WC run on B1 yttrium bismuthide, (001) face, 6.3 Å slab (remark: doubtful: it includes the strain energy of another functional's geometry) finished: surface formation energy = 0.58 J/m^2
PBEsol run on PdPtSn8 [C222], (100) face, 12.9 Å slab finished: surface formation energy = 0.91 J/m^2
PET-OMat-S (machine-learned potential) run on rhombohedral bismuth [R-3m], (10-11) face, 15.1 Å slab finished: surface formation energy = 0.29 J/m^2 [observed: Bi (phase not stated): mean surface energy 0.55 J/m² (523 K)]
LDA run on beta-germanium nitride [P63/m], (0001) face, 6.2 Å slab (remark: doubtful: it includes the strain energy of another functional's geometry) finished: surface formation energy = 2.24 J/m^2
PBE run on Hf2CN [P4/mmm], (110) surface, 4.5 Å film (remark: doubtful: it includes the strain energy of another functional's geometry) finished: surface formation energy = 1.87 J/m^2
PBEsol run on umangite (Cu3Se2), (100) face, 6.2 Å slab finished: surface formation energy = 1.15 J/m^2
PBEsol run on FeB-type HfSi [Pnma], (100) surface, 6.8 Å film finished: surface formation energy = 2.65 J/m^2
r2SCAN+SOC run on SrAlGe [P-6m2], (11-20) surface, 8.6 Å film finished: surface formation energy = 0.88 J/m^2
PBE run on β-tin nitride [P63/m], (0001) face, 8.6 Å slab (remark: doubtful: it includes the strain energy of another functional's geometry) finished: surface formation energy = 1.51 J/m^2
PBE run on Ni2Cu [I4/mmm], (100) face, 6.2 Å slab (remark: doubtful: it includes the strain energy of another functional's geometry) finished: surface formation energy = 2.01 J/m^2
r²SCAN run on LiRh2As [Fm-3m], (110) face, 10.3 Å slab finished: surface formation energy = 1.02 J/m^2
PBEsol run on GeSiO4 [P-421m], (001) face, 11.2 Å slab finished: surface formation energy = 2.65 J/m^2
PET-MAD-S 1.6 (machine-learned potential) run on palladium ditelluride (PdTe2) [Pa-3], (001) face, 9.8 Å slab finished: surface formation energy = 0.19 J/m^2
MACE-MPA-0 (machine-learned potential) run on fcc copper, (111) face, 12.6 Å slab finished: surface formation energy = 1.23 J/m^2 [observed: Cu (Fm-3m): mean surface energy 1.67 J/m²]
PBE run on IrNiCuAl3 [P4mm], (110) face, 8.4 Å slab finished: surface formation energy = 1.42 J/m^2
MACE-MPA-0 (machine-learned potential) run on B2AsSb [R3m], (11-20) surface, 5.4 Å film finished: surface formation energy = 0.64 J/m^2
LDA run on B20 MnSi [P213], (001) surface, 9.0 Å film (remark: doubtful: it includes the strain energy of another functional's geometry) finished: surface formation energy = 2.52 J/m^2
BLYP run on L11 PtCu, (10-10) face, 6.3 Å slab (remark: doubtful: it includes the strain energy of another functional's geometry) finished: surface formation energy = 1.12 J/m^2
LDA run on HfSnO4 [Cmmm], (100) face, 13.4 Å slab finished: surface formation energy = 1.22 J/m^2
optB88-vdW run on β-bismuth oxide, (001) face, 8.3 Å slab (remark: doubtful: it includes the strain energy of another functional's geometry) finished: surface formation energy = 0.82 J/m^2
vdW-DF2 run on TiWSi4 [F222], (110) surface, 4.0 Å film (remark: doubtful: it includes the strain energy of another functional's geometry) finished: surface formation energy = 1.43 J/m^2
revPBE run on GaAlBAs3 [P3m1], (11-20) surface, 7.7 Å film (remark: doubtful: it includes the strain energy of another functional's geometry) finished: surface formation energy = 0.34 J/m^2
PBEsol run on Cd3HgTe4 [Cm], (010) face, 11.5 Å slab finished: surface formation energy = 0.21 J/m^2
PBEsol run on TiMoCS [P-6m2], (11-20) face, 8.0 Å slab (remark: doubtful: it includes the strain energy of another functional's geometry) finished: surface formation energy = 2.06 J/m^2
LDA run on AlB2N3 [Cm], (010) face, 4.0 Å slab finished: surface formation energy = 2.49 J/m^2
r²SCAN run on SC16 aluminum arsenide, (001) face, 3.5 Å slab finished: surface formation energy = 0.44 J/m^2
PET-OMAD-S (machine-learned potential) run on β-tungsten diphosphide, (010) face, 5.6 Å slab finished: surface formation energy = 1.35 J/m^2
PET-OMAD-S (machine-learned potential) run on Al4AsSb3 [R3m], (11-20) face, 8.5 Å slab finished: surface formation energy = 0.59 J/m^2
PBE+D3 run on TlAuP2 [R3m], (11-20) surface, 4.0 Å film (remark: doubtful: it includes the strain energy of another functional's geometry) finished: surface formation energy = 0.58 J/m^2
PBEsol run on YInTeSe [R3m], (11-20) face, 4.2 Å slab finished: surface formation energy = 0.45 J/m^2
PET-OMat-S (machine-learned potential) run on Hf2TiCN2 [Imm2], (010) face, 9.0 Å slab finished: surface formation energy = 1.21 J/m^2
SevenNet-l3i5 (machine-learned potential) run on InGaO3 [R-3], (10-11) face, 8.6 Å slab finished: surface formation energy = 1.39 J/m^2